Simulation summary

Lu4Ir9Ge4 (space group I4/mmm) / DFT (PBE) / ΔEf -0.64 eV per atom
Sn2ClF7 (space group P4mm) / r2SCAN+rVV10 / ΔEf -2.48 eV per atom
TlSrF3 (space group P4/nmm) / HSE06 hybrid DFT / ΔEf -3.15 eV per atom
Y2MgHfS6 (space group P2_1/c) / r2SCAN meta-GGA / ΔEf -2.07 eV per atom
ThIr3B2 (space group P6/mmm) / r2SCAN meta-GGA / ΔEf -0.75 eV per atom
Cr3NiAs4 (space group Pmma) / DFT (PBE) / ΔEf -0.18 eV per atom
Na2CuAuBr6 (space group Cm) / r2SCAN+rVV10 / ΔEf -0.81 eV per atom
BaZrF6 (space group Cmme) / HSE06 hybrid DFT / ΔEf -4.03 eV per atom
GdReO4Cl2 (space group C2/m) / r2SCAN meta-GGA / ΔEf -2.22 eV per atom
TiTeI (space group R3m) / r2SCAN+rVV10 / ΔEf -0.90 eV per atom
NiIrF6 (space group R-3) / r2SCAN+U / ΔEf -1.92 eV per atom
CaFe2PtO6 (space group Pbca) / r2SCAN meta-GGA / ΔEf -1.69 eV per atom
Cs2SbICl5 (space group P4/mmm) / HSEsol / ΔEf -1.41 eV per atom
PbMgBr4 (space group C2/m) / r2SCAN+rVV10 / ΔEf -1.33 eV per atom
TiVF6 (space group P312) / HSE06 hybrid DFT / ΔEf -3.46 eV per atom
MgTiS2Cl2 (space group P-3m1) / HSEsol / ΔEf -1.75 eV per atom
Ba5In2Sn (space group I4/mcm) / r2SCAN+rVV10 / ΔEf -0.57 eV per atom
YHf2SbO8 (space group P1) / r2SCAN meta-GGA / ΔEf -3.18 eV per atom
PtI2 (space group Im-3m) / r2SCAN+rVV10 / ΔEf -0.05 eV per atom [experiment: PtI2 (phase not stated): formation enthalpy = -16.7 kJ/mol (298 K)]
Li2SiO3 (space group C2/c) / DFT (PBE) / ΔEf -2.35 eV per atom [experiment: Li2SiO3 (orthorhombic, Cmc21): formation enthalpy = -1649.5 kJ/mol (298.15 K)]
SrThF6 (space group P42/m), no spin / r2SCAN+rVV10 / ΔEf -4.38 eV per atom
rhombohedral Sb / DFT (PBE) / ΔEf -0.01 eV per atom [experiment: Sb (amorphous, IV explosive): formation enthalpy = 2.54 kcal/mol (298 K)]
Mn3Ir4 (space group Cmmm) / r2SCAN meta-GGA / ΔEf -0.39 eV per atom
Nb5GaSn2 (space group I4/mcm) / r2SCAN meta-GGA / ΔEf -0.31 eV per atom